formula  space group  system  theory  remark  result
an O vacancy in amorphous In-Zn oxide (In:Zn = 5:1)  -  -  r²SCAN  a learned potential made the glass; not checked against measurements  site-to-site spread (SD) of the lowest single-jump vacancy barrier, q = +2 0.27 eV
hydroxylated monoclinic HfO2(-111), with 2.3 terminal OH and 2.3 bridging OH per nm²  -  C atom (in C4H10O3P; bonded to 2 H, C and P) of reacted BuPO3H2 (split into C4H10O3P (on Hf) and H (on O)), coverage 0.76 per nm²  r2SCAN ΔSCF on r2SCAN+rVV10 geometries  its lab check passed, but had no case like this; other products may be lower  C 1s core ionization energy (relative to the vacuum level of the surface with no adsorbate, calibrated using one experimental peak) 290.26 eV
reaction Cl2* → 2 Cl* on Si-terminated C49-TiSi2(021) (axes a < c < b)  -  -  RPBE//rev-vdW-DF2  no saddle, as the path falls straight to the products; a reactant or product has no intact minimum  highest energy on the proposed pathway, relative to the vapour-phase reactant -0.18 eV
CaPtP  Pmc21  r2SCAN structure, axes a < c < b  r2SCAN + spin-orbit coupling  its Fermi surface is small, so slight doping could change this greatly; it has a gap, or nearly one, in some functional, so may be no metal  product of bulk resistivity and electron mean free path for current along a, with constant mean free path 209 ×10⁻¹⁶ Ω m²; (ρ₀λ)_b, constant mean free path 210 ×10⁻¹⁶ Ω m²; ρ₀λ product along c (constant mean free path approximation) 434 ×10⁻¹⁶ Ω m²; ρλ (constant λ, from direction-averaged σ) 253 ×10⁻¹⁶ Ω m²
SiC  F4̄3m  (111) CTB, rotational twin, 3% compressive strain normal to the plane, including the work against the corresponding constant stress  PBEsol on r2SCAN geometries  not checked against measurements  fault energy per unit area -3.2 mJ/m²
silanol-terminated SiO₂ (α-cristobalite, (101) face) with 4.9 single ≡Si–OH sites per nm²  -  C atom (in C3H8ClOSi; bonded to 2 H, C and Si) of the adsorbed product of the step O-Si(nPr)Cl2* + H2O → O-Si(nPr)Cl(OH)* + HCl (earlier: Si(nPr)Cl3 binds at O-H and loses Cl as HCl), adsorbate coverage of 0.61 per nm²  HSE06 ΔSCF on r2SCAN+rVV10 geometries  not checked against measurements; the product may have lower forms  core-level C 1s binding-energy shift (relative to C bonded to 2 H, C and Si in gaseous Si(nPr)Cl3) -0.67 eV
hydrogenated amorphous silicon carbonitride (SiCN:H) with 39% H (modelled as Si36N22C28H54)  -  reaction Si-CH3 + HBr → Si-Br + CH4 of one molecule with one Si-CH3 bond, at one 1.87 Å bond picked for a low transition state, with the attacked Si bonded to 1 N and 3 C, and the leaving C to 3 H and 1 Si at angles of 111°, 111° and 112° to the bond, in the product  r2SCAN+rVV10  the glass is a bond-switching model  d(Si–Br) between the attacked atom and the Br from the molecule 2.28 Å
interstitial O at the asymmetric 61.9° grain boundary (1 -5 5)/(-7 -1 1) (Σ17) in bcc Mo  -  site ranked 7 of 60 from the most stable by a learned potential, 0.71 solute atoms per nm²  PBEsol  not checked against measurements; the solute changed the boundary's structure  segregation energy relative to the most stable bulk Mo site (negative = bound) -2.30 eV
zinc blende Al₀.₈₃Sc₀.₁₇N doped with 4.17% La on the cation sites  -  cell and ions relaxed to zero stress, single Al₃₈Sc₈La₂N₄₈ SQS cell  r2SCAN+rVV10  not checked against measurements  a-axis length 4.497 Å
product complex of the gas-phase silylation Mo(CH2CHCH2)Cp(CO)2 + SiH4 → Mo(SiH3)Cp(CO)2 + CH3CHCH2  -  singlet spin state  ωB97X-D3(BJ)  -  ΔS(298 K, 1 bar) relative to separated reactants -148.0 J/(mol K); C–Si bond length for the shorter additional bond between the two reactants 2.51 Å; MBO(C–Si) for the shorter additional inter-reactant bond 0.19; C···Si separation in the longer of the additional bonds joining the reactants 2.72 Å; MBO(C–Si) for the longer additional inter-reactant bond 0.16; Hirshfeld fragment charge (first reactant) 0.10 e
HBr adsorbed on hydroxylated anatase TiO2(001), with 4.7 terminal OH per nm²  -  coverage 0.78 per nm², intact  rev-vdW-DF2//r2SCAN+rVV10  not checked against measurements; the real surface's reconstruction is left out; at best metastable, as a reacted form is lower in r2SCAN+rVV10  adsorption energy (negative if bound) -0.40 eV
SiO₂/4H-SiC (polar faces)  -  interstitial C (charge -1; spin moment 1 μB; 3.1 Å into the 4H-SiC from the interface at the Si face (0001) of 4H-SiC; nearest its centre are C at 0.0 Å, C at 1.4 Å and Si at 1.8 Å) in a stack  PBEsol on HSE06 geometries  atoms' shifts narrowly missed their lab check; one small model of the interface  mean initial-state C 1s core-electron binding energy shift (ΔCEBE) induced by the defect on 2 atoms lying 3.1 Å from its centre -0.21 eV; initial-state contribution to the defect-induced C 1s binding-energy shift of an atom 3.3 Å from the defect's center -0.42 eV
a-InGaZnO₄  -  Ga atom (bonded to 4 O; 3.47 Å from the defect) at an O vacancy (charge +2; the missing O was bonded to 1 In and 3 Zn; nearest metals Zn at 2.0 Å, Zn at 2.1 Å, In at 2.3 Å, Zn at 2.6 Å and In at 3.2 Å)  LAK on r2SCAN geometries  such values missed their lab check; a learned potential made the glass  quadrupole interaction constant C_Q of the ⁷¹Ga nucleus 13.8 MHz
reaction MoFCl₃(g) + e⁻ → MoCl₃⁺(g) + F⁻(g) + e⁻  -  -  B2GP-PLYP-D3(BJ)//ωB97X-D3(BJ)  not checked against measurements  minimum energy thermochemically required for the reaction at 0 K 10.16 eV
reaction AlH3(N(CH3)3)* → AlH2(N(CH3)3)* + H* on Al/Ni-terminated NiAl(110) precovered with 6.4 Cl per nm²  -  surface cell area 0.94 nm²  r2SCAN+rVV10//rev-vdW-DF2  the same calculation in rev-vdW-DF2 missed its lab check on clean surfaces' barriers; the layer rearranges into a higher form than its reference, and a lower one may exist; the search may have missed a lower arrangement of the layer  barrier height from the adsorbed reactant to the transition state 0.24 eV; saddle-point energy with respect to the gaseous reactant -2.77 eV; transition-state energy relative to that on the clean surface, both referenced to the gas phase -0.52 eV
single Ga interstitial in amorphous SiOₓ, x = 1.5  -  most stable site in each amorphous cell, cell-averaged  HSE06 on r2SCAN geometries  not checked against measurements; the glass is a bond-switching model; a charge between them is left out, as it didn't stay on the guest; inside a band  (3+/+) level relative to the valence band maximum -0.51 eV
Si  -  B(Si)-V(Si) complex, charge -1, spin 1, about C3v symmetry, nucleus: B with 3 Si at 2.04 Å, part of the defect, 4.16 Å from the atom with the most spin  r2SCAN on HSE06 geometries  in a test radical the isotropic part was over 25% off the all-electron value  isotropic component of the boron-11 hyperfine interaction -0.37 MHz; b(¹¹B) (A∥ = a + 2b) -0.34 MHz
a shorted capacitor of wurtzite Al0.67Sc0.33N (0001) on Pt(111) and under Ti-ended TiN(111)  -  8 cation planes thick, ordered alloy with zigzag chains of the rarer cation, fcc Pt and rock-salt TiN strained to fit the film, abrupt single-domain model  LDA on r2SCAN+rVV10 geometries  not checked against measurements; the top electrode is strained by up to 5.6%  up-minus-down polarization difference in n-type SBH, averaged over both electrodes 0.27 eV; areal energy difference ΔE/A (polarised up minus polarised down) 3.02 J/m²
β-Ga₂O₃  C2/m  F(O)-S(O) complex, q = +1, 3-fold coordinated O site, host O–Ga bond lengths 1.84–1.94 Å  r²SCAN  such values missed their lab check, which had only other elements  initial-state Ga 2p core-level shift ΔEB with respect to the perfect crystal for the atom at 2.1 Å from the defect centre 0.93 eV; initial-state Ga 2p core-level shift ΔEB with respect to the perfect crystal for the atom at 2.5 Å from the defect centre 0.83 eV; initial-state Ga 2p core-level shift ΔEB with respect to the perfect crystal for the atom at 2.6 Å from the defect centre 0.64 eV; initial-state Ga 2p core-level shift ΔEB with respect to the perfect crystal for the atom at 2.8 Å from the defect centre 0.49 eV; initial-state Ga 2p core-level shift ΔEB with respect to the perfect crystal for the atom at 3.3 Å from the defect centre 0.63 eV; initial-state Ga 2p core-level shift ΔEB with respect to the perfect crystal for the atom at 3.6 Å from the defect centre 0.47 eV
the gas-phase protolysis MoF6 + HI → MoF5I + HF  -  -  transition-state theory with Eckart tunneling on r2SCAN-D4//ωB97X-D3(BJ)  the same calculation in ωB97M-V missed its lab check on rates  common logarithm of the high-pressure limiting rate coefficient in cm³ molecule⁻¹ s⁻¹ at 100 °C -25.3; common logarithm of the high-pressure limiting rate coefficient in cm³ molecule⁻¹ s⁻¹ at 200 °C -22.7; common logarithm of the high-pressure limiting rate coefficient in cm³ molecule⁻¹ s⁻¹ at 300 °C -20.9; common logarithm of the high-pressure limiting rate coefficient in cm³ molecule⁻¹ s⁻¹ at 400 °C -19.6
alpha-Al2O3  R-3c  P on Al's site, net spin 1 μB at charge -1 and 0 μB at charge -2  HSE06  such energies were too low in their lab check  vertical optical emission energy, conduction band to defect, charge -1 before capture 0.30 eV; Franck-Condon photoionization energy for electron release from charge -2 3.82 eV; vertical emission energy for radiative hole capture at charge state -2 4.30 eV; vertical optical ionization energy, hole to the valence band, initial charge state -1 7.81 eV
the gas-phase dissociative electron attachment e⁻ + GeH3Br → GeH3⁻ + Br  -  -  ωB97M-V//ωB97X-D3(BJ)  not checked against measurements  minimum energy thermochemically required for the reaction at 0 K 1.79 eV
a 5-atom Pd cluster on Co(0001)  -  lowest flat-lying form  RPBE  -  shortest Pd-Pd bond length in the cluster 2.76 Å; shortest distance to a surface Co atom 2.52 Å; cluster net charge from Bader analysis -1.00 e; net spin magnetisation of the cluster by Hirshfeld partitioning 1.5 Bohr magnetons; metal–support adhesion energy of the whole cluster, with the free cluster held in its adsorbed shape (positive if bound) 9.64 eV
amorphous gallium zinc oxide with an atomic Ga:Zn ratio of 1:1  -  Zn atom (bonded to 3 O; 3.97 Å from the defect) at an O vacancy (charge +2; the missing O was bonded to 1 Ga and 3 Zn; nearest metals Ga at 2.5 Å, Zn at 2.6 Å, Zn at 2.7 Å, Zn at 2.8 Å and Ga at 3.6 Å)  r²SCAN  not checked against measurements; a learned potential made the glass; includes a lasting rearrangement of the glass; without the cell's charged background, about 0.2 eV higher per unit of positive charge; with the core hole its sign may differ  initial-state zinc 1s core-electron binding energy minus its mean value in the film without defects 0.06 eV; initial-state contribution to the Zn 1s binding energy shift, referenced to the same atom with no defect present -0.18 eV
HfO₂, tetragonal, S.G. P42/nmc, 6.25% of cation sites occupied by Si  -  coherent with the (111) plane of the polar phase at 0% biaxial strain, in its own most stable orientation, one SQS supercell (Hf₃₀Si₂O₆₄)  r2SCAN+rVV10  the tetragonal cell is distorted, and is tetragonal only on average  CN_eff(Si) 4.0; mean bond length of silicon atoms 1.671 Å; CN_eff(Hf) 6.4; mean bond length of hafnium atoms 2.126 Å; CN_eff(O) 3.0; mean bond length of oxygen atoms 2.069 Å
Ru_3 on clean RuAl(110)  -  unreacted with the surface  PBEsol  the same calculation in r2SCAN+rVV10 missed its lab check  energy of the heaped or upright form less the flat-lying form 1.69 eV
gaseous RuO2Br2⁻  -  doublet, anion of: dibromodioxoruthenium  ωB97M-V//ωB97X-D3(BJ)  -  electronic energy of the S = 3/2 state relative to the S = 1/2 state 0.27 eV
amorphous In-Ga-Zn oxide (In:Ga:Zn = 5:1:3)  -  In atom (bonded to 6 O at 2.10 to 2.52 Å), defect-free, quenched sample 1  HSE06 on r2SCAN geometries  such values missed their lab check, which had only other elements; a learned potential made the glass  ¹¹⁵In quadrupolar coupling constant C_Q 271 MHz
initial complex formed between TaBr₅ and SiCl₂ in the gas phase en route to the insertion product Ta(SiBrCl₂)Br₄  -  singlet spin state  ωB97X-D3(BJ)  -  scissile Ta–Br bond distance 2.48 Å; Mayer bond order of the reaction's scissile Ta–Br bond 1.10; Ta-Si internuclear distance for the bond formed in going from reactants to products 2.68 Å; Mayer bond order (MBO) of the Ta–Si bond created during the reaction 0.67; Si-Br internuclear distance for the bond formed in going from reactants to products 3.34 Å; Mayer bond order (MBO) of the Si–Br bond created during the reaction 0.03
amorphous In-Ga-Zn-O (In:Ga:Zn = 4:1:1)  -  In atom (bonded to 6 O at 2.07 to 2.43 Å), defect-free, melt-quenched sample 1  r2SCAN with semicore states  such values missed their lab check, which had only other elements; a learned potential made the glass  ¹¹⁵In quadrupolar coupling constant C_Q 275 MHz
m-Hf₀.₅Zr₀.₅O₂ (P21/c)  -  coherent with the (101) plane of the polar phase at -3% biaxial strain, in its own most stable orientation, one SQS supercell (Hf₁₆Zr₁₆O₆₄)  r²SCAN  not checked against measurements; the monoclinic phase is strongly distorted  shortest pseudocubic lattice parameter 4.899 Å; middle pseudocubic lattice parameter 5.224 Å; longest pseudocubic axis 5.492 Å
gas-phase dissociative ionization e⁻ + HfCp2(NH2) → HfCp(NH2)⁺ + Cp + 2 e⁻  -  -  B2GP-PLYP-D3(BJ)//ωB97X-D3(BJ)  not checked against measurements  minimum energy thermochemically required for the reaction at 0 K 10.75 eV